Calculated properties

crystal	symmetry	case	functional	remark	result
ErIr2Si2	I4/mmm, no. 139	-	PBEsol	doubtful	DOS near EF (about ±0.4 eV) 1.167 states/eV per atom
Ba6Au2Al	Fmmm, no. 69	Au_i^{0}, 27-atom simulation cell	r²SCAN	-	DOS near EF (about ±0.4 eV) 0.814 states/eV per atom
CaRu2Zn2B	P4/mmm	-	r²SCAN	-	DOS near EF (about ±0.4 eV) 0.596 states/eV per atom
CoNi3Ge2Si2	Amm2, no. 38	V_Si^{0} (10-fold site), 32-atom simulation cell	GAM	-	DOS near EF (about ±0.4 eV) 0.465 states/eV per atom
Sr3ScIn12	P4/mmm, no. 123	V_Sr^{0} (site 1 of 2), 32-atom simulation cell	WC	-	DOS near EF (about ±0.4 eV) 0.543 states/eV per atom
Hf4MnRh3	P4/mmm	Pt substituting for Rh (next to 8 Hf and 6 Rh), 1 in 12	HISS	-	DOS near EF (about ±0.4 eV) 0.477 states/eV per atom
Pt2CuGa3	R-3c, no. 167	Cu_Ga^{0}, 24-atom simulation cell	r²SCAN	-	DOS near EF (about ±0.4 eV) 0.319 states/eV per atom
3R-niobium diselenide	R3m, no. 160	-	LDA	-	DOS near EF (about ±0.4 eV) 0.733 states/eV per atom
PtCu8	I4/mmm, no. 139	-	BEEF-vdW	-	DOS near EF (about ±0.4 eV) 0.289 states/eV per atom
Au4In7Bi	P-43m	neutral Au interstitial, 24-atom cell	r²SCAN	-	DOS near EF (about ±0.4 eV) 0.334 states/eV per atom
In5N2As3	Imm2, no. 44	Sn_As (site 1 of 2), 1/9 substitution	PBEsol	doubtful: it relaxed to a cell whose proportions differ from the given one's by over 8%	DOS near EF (about ±0.4 eV) 0.117 states/eV per atom
YIrZn	P31m, no. 157	Sc_Y, 1/9 substitution	HSE12	-	DOS near EF (about ±0.4 eV) 0.355 states/eV per atom
Ta7Ir6	R-3m, no. 166	-	r2SCAN+SOC	-	DOS near EF (about ±0.4 eV) 0.753 states/eV per atom
Ir5Ge7	I4mm, no. 107	-	HISS	-	DOS near EF (about ±0.4 eV) 0.299 states/eV per atom
Mg3Tl4Al2	C2/m, no. 12	-	r2SCAN+rVV10	-	DOS near EF (about ±0.4 eV) 0.364 states/eV per atom
V2MoRu	P4/mmm, no. 123	v_V^{0}, 32-atom simulation cell	PBEsol	-	DOS near EF (about ±0.4 eV) 0.689 states/eV per atom
Ti4Mn3Rh	Pmmm, no. 47	Cu_Mn (site 1 of 2), 1/12 substitution	PBEsol	-	DOS near EF (about ±0.4 eV) 0.812 states/eV per atom; spin polarization P close to the Fermi level -9.39 %; net spin magnetic moment per cell 1.172 μ_B; largest atomic spin magnetic moment 0.212 μ_B
Ba2In5Al3	P-4m2, no. 115	-	LDA	-	DOS near EF (about ±0.4 eV) 0.322 states/eV per atom
ZrTa3C4	I4/mmm	-	r²SCAN	-	DOS near EF (about ±0.4 eV) 0.284 states/eV per atom
TaRhNi4	F-43m	-	AM05	-	DOS near EF (about ±0.4 eV) 1.181 states/eV per atom
Ti3SiN2	P63/mmc, no. 194	-	MS-PBEl	-	DOS near EF (about ±0.4 eV) 0.374 states/eV per atom
TlMnVBr6	P312, no. 149	-	PBEsol	-	DOS near EF (about ±0.4 eV) 0.479 states/eV per atom; spin polarization P close to the Fermi level 100 %; largest atomic spin magnetic moment 4.363 μ_B
K2MnI3Cl3	Fmm2, no. 42	-	HSE06	-	DOS near EF (about ±0.4 eV) 0.125 states/eV per atom; spin polarization P close to the Fermi level 58.32 %; largest atomic spin magnetic moment 3.650 μ_B
Ti3B4	Immm	-	r2SCAN+rVV10	-	DOS near EF (about ±0.4 eV) 0.363 states/eV per atom
L12 Fe3Ge	-	Ru_Fe, 1/24 substitution	r²SCAN	-	DOS near EF (about ±0.4 eV) 0.487 states/eV per atom; spin polarization P close to the Fermi level -8.29 %; largest atomic spin magnetic moment 2.794 μ_B
Y9In3O2	P-3m1, no. 164	Pb_In (site 1 of 2), 1/6 substitution	LDA	-	DOS near EF (about ±0.4 eV) 0.813 states/eV per atom
Ti2Nb3Ta2C7	Cm, no. 8	V_C^{0} (site 3 of 7), 42-atom simulation cell	PBEsol	-	DOS near EF (about ±0.4 eV) 0.328 states/eV per atom
tetragonal yttrium dicarbide	I4/mmm, no. 139	Se_C, 1/16 substitution	PBEsol	-	DOS near EF (about ±0.4 eV) 0.242 states/eV per atom
HfZr2TaSe8	P2/m, no. 10	V_Zr^{0} (site 1 of 2), 24-atom simulation cell	rev-vdW-DF2	-	DOS near EF (about ±0.4 eV) 0.559 states/eV per atom
Y3RuGa3Ge2	P31m, no. 157	V_Y^{0}, 27-atom simulation cell	PBEsol	-	DOS near EF (about ±0.4 eV) 0.443 states/eV per atom
MoRu4Al3	I4/mmm, no. 139	-	PBEsol	-	DOS near EF (about ±0.4 eV) 0.490 states/eV per atom
V7Ru	Im-3m, no. 229	v_Ru^{0}, 32-atom simulation cell	AM05	-	DOS near EF (about ±0.4 eV) 1.346 states/eV per atom